DFT results

Within DFT (LDA), rhenium diboride (R3̄m) (+0.8% biaxial strain in the (10-10) plane) is found to have a calculated band gap of 0.00 eV.